reaction Al(CH3)3* → Al(CH3)2* + CH3* on Ru(10-15) precovered with 2.4 Me-amd per nm², 1.69 nm² cell, Me-amd: N,N'-dimethylacetamidinate by r2SCAN+rVV10//rev-vdW-DF2 (remark: the same calculation in rev-vdW-DF2 missed its lab check on clean surfaces' barriers; the barrier may be far too high, as the path may not begin at the reactant's lowest pose; any barrier to entering the layer is left out) => apparent activation energy relative to the gas-phase reactant -1.93 eV
cleavage of adsorbed N₂H₄ into 2 surface-bound NH₂ fragments on the (110) surface of molybdenum already carrying 2.3 acetylacetonate groups per square nanometer, 1.75 nm² cell, acac: acetylacetonate by r2SCAN+rVV10//rev-vdW-DF2 (remark: the same calculation in rev-vdW-DF2 missed its lab check on clean surfaces' barriers; the layer has a lower arrangement that the search missed; any barrier to entering the layer is left out) => apparent activation energy relative to the gas-phase reactant -1.33 eV
reaction Ir(EtCp)(cod)* → Ir(cod)* + (EtCp)* on Ir(211) precovered with 1.1 (EtCp) per nm², 1.82 nm² cell, cod: 1,5-cyclooctadiene by optB88-vdW//rev-vdW-DF2 (remark: the same calculation in rev-vdW-DF2 missed its lab check on clean surfaces' barriers; the barrier may be far too high, as the path may not begin at the reactant's lowest pose; the layer rearranges into a higher form than its reference, and a lower one may exist; the search may have missed a lower arrangement of the layer; the path may rise further; any barrier to entering the layer is left out; only an estimate, as no saddle converged) => apparent activation energy relative to the gas-phase reactant -0.71 eV